Calculated properties

Q: What does r2SCAN+rVV10 give for Ag1 K1 O4 Sc2 (P-3m1)?
A: The heat of formation is -2.8 eV atom⁻¹.